Calculated properties

When tetradymite-type Sb$_2$SeTe$_2$ (R-3m) is calculated with HSE06+SOC, the Seebeck coefficient at zero doping and 300 K with 1/τ(E) ∝ DOS(E) is -19 μV/K. When CsSnPS4 (Pnma) is calculated with r2SCAN+SOC, the Seebeck coefficient at zero doping and 900 K with 1/τ(E) ∝ DOS(E) is -9 μV/K. When CdIn4P4Se (R3m) is calculated with HSE06+SOC, the Seebeck coefficient at zero doping and 600 K with 1/τ(E) ∝ DOS(E) is -1032 μV/K. When AgCuS (Pnma) is calculated with r2SCAN+SOC (remark: The undoped crystal's own electrons and holes change the coefficient by 10 μV/K or more up to 10¹⁸ per cm³ at 600 K and up to 10¹⁹ at 900 K, and the second set's often at heavier doping and lower temperature too. Those values, of which some even have their sign reversed, hang on the gap, and on giving electrons and holes the same relaxation time. r2SCAN usually makes a gap too narrow), the Seebeck coefficient at zero doping and 900 K with 1/τ(E) ∝ DOS(E) is -5 μV/K. When CoAuS2 (P63/mmc) is calculated with r2SCAN+SOC (remark: The undoped crystal's own electrons and holes change the coefficient by 10 μV/K or more up to 10¹⁹ per cm³ at 600 K and up to 10²⁰ at 900 K, and the second set's often at heavier doping and lower temperature too. Those values, of which some even have their sign reversed, hang on the gap, and on giving electrons and holes the same relaxation time. r2SCAN usually makes a gap too narrow. HSE06 gives these bands a gap of 1.17 eV), the Seebeck coefficient at zero doping and 900 K with 1/τ(E) ∝ DOS(E) is 8 μV/K. We ran HSE06+SOC on AlInSrTe$_4$ (P4/nbm) and found that its Seebeck coefficient at zero doping and 600 K with 1/τ(E) ∝ DOS(E) is -1058 μV/K. When hP12-tungsten diboride is calculated with r2SCAN+SOC (remark: The undoped crystal's own electrons and holes change the coefficient by 10 μV/K or more up to 10²¹ per cm³ at 300 K, up to 10²¹ at 600 K and up to 10²¹ at 900 K, and the second set's often at heavier doping and lower temperature too. Those values, of which some even have their sign reversed, hang on the overlap, and on giving electrons and holes the same relaxation time. r2SCAN can close a real gap), the Seebeck coefficient at zero doping and 300 K with 1/τ(E) ∝ DOS(E) is -13 μV/K. We ran r2SCAN+SOC on B$_2$Rh$_5$Sc$_2$Si (P4/mbm) (remark: The undoped crystal's own electrons and holes change the coefficient by 10 μV/K or more up to 10²¹ per cm³ at 300 K, up to 10²¹ at 600 K and up to 10²¹ at 900 K, and the second set's often at heavier doping and lower temperature too. Those values, of which some even have their sign reversed, hang on the overlap, and on giving electrons and holes the same relaxation time. r2SCAN can close a real gap. HSE06 gives these bands no gap) and found that its Seebeck coefficient at zero doping and 300 K with 1/τ(E) ∝ DOS(E) is -6 μV/K. When BaNaP (P-62m) is calculated with r2SCAN+SOC, the Seebeck coefficient at zero doping and 600 K with 1/τ(E) ∝ DOS(E) is -251 μV/K. We ran r2SCAN+SOC on AgBaNbS$_4$ (P2$_1$/m) and found that its Seebeck coefficient at zero doping and 900 K with 1/τ(E) ∝ DOS(E) is 660 μV/K. We ran HSE06+SOC on β-hafnium nitride iodide and found that its Seebeck coefficient at zero doping and 600 K with 1/τ(E) ∝ DOS(E) is 863 μV/K. We ran HSE06+SOC on YInSe2 (R-3m) and found that its Seebeck coefficient at zero doping and 600 K with 1/τ(E) ∝ DOS(E) is 931 μV/K and its Seebeck coefficient at zero doping and 900 K with 1/τ(E) ∝ DOS(E) is 614 μV/K. We ran r2SCAN+SOC on BaBi$_2$O$_6$Sr (P2$_1$) (remark: The undoped crystal's own electrons and holes change the coefficient by 10 μV/K or more up to 10¹⁸ per cm³ at 600 K and up to 10¹⁹ at 900 K, and the second set's often at heavier doping and lower temperature too. Those values, of which some even have their sign reversed, hang on the gap, and on giving electrons and holes the same relaxation time. r2SCAN usually makes a gap too narrow. HSE06 gives these bands a gap of 1.01 eV) and found that its Seebeck coefficient at zero doping and 300 K with 1/τ(E) ∝ DOS(E) is -957 μV/K. We ran HSE06+SOC on Ba$_5$Sn$_3$ (I4/mcm) and found that its Seebeck coefficient at zero doping and 300 K with 1/τ(E) ∝ DOS(E) is 4 μV/K. When O$_{11}$Pb$_9$Ti (P4) is calculated with r2SCAN+SOC, the Seebeck coefficient at zero doping and 900 K with 1/τ(E) ∝ DOS(E) is -1050 μV/K. We ran HSE06+SOC on Zr2N2S (P63/mmc) and found that its Seebeck coefficient at zero doping and 900 K with 1/τ(E) ∝ DOS(E) is 136 μV/K. We ran r2SCAN+SOC on PtSbSi (Pbca) (remark: The undoped crystal's own electrons and holes change the coefficient by 10 μV/K or more up to 10¹⁸ per cm³ at 300 K, up to 10¹⁹ at 600 K and up to 10²⁰ at 900 K, and the second set's often at heavier doping and lower temperature too. Those values hang on the gap, and on giving electrons and holes the same relaxation time. HSE06 gives these bands a gap of 0.40 eV) and found that its Seebeck coefficient at zero doping and 900 K with 1/τ(E) ∝ DOS(E) is 4 μV/K. When Al$_2$MgSe$_4$ (R-3m) is calculated with HSE06+SOC, the Seebeck coefficient at zero doping and 900 K with 1/τ(E) ∝ DOS(E) is -1085 μV/K. We ran HSE06+SOC on monoclinic nickel diphosphide (C2/c) and found that its Seebeck coefficient at zero doping and 600 K with 1/τ(E) ∝ DOS(E) is -556 μV/K and its Seebeck coefficient at zero doping and 900 K with 1/τ(E) ∝ DOS(E) is -445 μV/K. We ran HSE06+SOC on In$_2$P$_4$Sr$_3$ (Pnnm) and found that its Seebeck coefficient at zero doping and 600 K with 1/τ(E) ∝ DOS(E) is -1024 μV/K. When B$_2$Ir$_3$Sm (P6/mmm) is calculated with hybrid DFT (HSE06), the Seebeck coefficient at zero doping and 300 K with 1/τ(E) ∝ DOS(E) is -5 μV/K, the Seebeck coefficient at zero doping and 600 K with 1/τ(E) ∝ DOS(E) is -9 μV/K and the Seebeck coefficient at zero doping and 900 K with 1/τ(E) ∝ DOS(E) is -12 μV/K. We ran r2SCAN+SOC on Rb5InPb8 (R-3m) (remark: The undoped crystal's own electrons and holes change the coefficient by 10 μV/K or more up to 10¹⁹ per cm³ at 600 K and up to 10²⁰ at 900 K, and the second set's often at heavier doping and lower temperature too. Those values hang on the gap, and on giving electrons and holes the same relaxation time. r2SCAN usually makes a gap too narrow. HSE06 gives these bands a gap of 0.50 eV) and found that its Seebeck coefficient at zero doping and 900 K with 1/τ(E) ∝ DOS(E) is -6 μV/K. We ran r2SCAN+SOC on Ba$_2$F$_6$Pd (Cmce) (remark: The holes are so heavy that they may hop rather than move in bands, which the calculation assumes) and found that its Seebeck coefficient at zero doping and 900 K with 1/τ(E) ∝ DOS(E) is -251 μV/K. When AgBaSScSe$_2$ (Cmcm) is calculated with HSE06+SOC, the Seebeck coefficient at zero doping and 900 K with 1/τ(E) ∝ DOS(E) is -9 μV/K. When TiCoRuAl (F-43m) is calculated with HSE06+SOC, the Seebeck coefficient at zero doping and 600 K with 1/τ(E) ∝ DOS(E) is 604 μV/K and the Seebeck coefficient at zero doping and 900 K with 1/τ(E) ∝ DOS(E) is 410 μV/K. When GeRu$_2$Ti (Fm-3m) is calculated with HSE06+SOC, the Seebeck coefficient at zero doping and 600 K with 1/τ(E) ∝ DOS(E) is 578 μV/K and the Seebeck coefficient at zero doping and 900 K with 1/τ(E) ∝ DOS(E) is 409 μV/K. We ran r2SCAN+SOC on magnesium boron nitride (Mg$_3$BN$_3$) (P6$_3$/mmc) and found that its Seebeck coefficient at zero doping and 900 K with 1/τ(E) ∝ DOS(E) is -994 μV/K. We ran r2SCAN+SOC on D024 Pt$_3$Ti (P6$_3$/mmc) (remark: The undoped crystal's own electrons and holes change the coefficient by 10 μV/K or more up to 10²¹ per cm³ at 300 K, up to 10²¹ at 600 K and up to 10²¹ at 900 K, and the second set's often at heavier doping and lower temperature too. Those values, of which some even have their sign reversed, hang on the overlap, and on giving electrons and holes the same relaxation time) and found that its Seebeck coefficient at zero doping and 300 K with 1/τ(E) ∝ DOS(E) is 1 μV/K. We ran r2SCAN+SOC on Ba$_3$Cd$_2$Sb$_4$ (C2/m) (remark: The undoped crystal's own electrons and holes change the coefficient by 10 μV/K or more up to 10²⁰ per cm³ at 300 K, up to 10²⁰ at 600 K and up to 10²¹ at 900 K, and the second set's often at heavier doping and lower temperature too. Those values, of which some even have their sign reversed, hang on the overlap, and on giving electrons and holes the same relaxation time. r2SCAN can close a real gap. HSE06 gives these bands no gap) and found that its Seebeck coefficient at zero doping and 300 K with 1/τ(E) ∝ DOS(E) is -20 μV/K. We ran HSE06+SOC on Cd$_2$GeP$_4$ (Pnma) and found that its Seebeck coefficient at zero doping and 900 K with 1/τ(E) ∝ DOS(E) is -18 μV/K. When Ag$_2$S$_5$Sr$_2$Zr (C2/m) is calculated with HSE06+SOC, the Seebeck coefficient at zero doping and 600 K with 1/τ(E) ∝ DOS(E) is 16 μV/K. We ran HSE06+SOC on GeTeZr (P4/nmm) and found that its Seebeck coefficient at zero doping and 300 K with 1/τ(E) ∝ DOS(E) is 9 μV/K and its Seebeck coefficient at zero doping and 600 K with 1/τ(E) ∝ DOS(E) is 14 μV/K.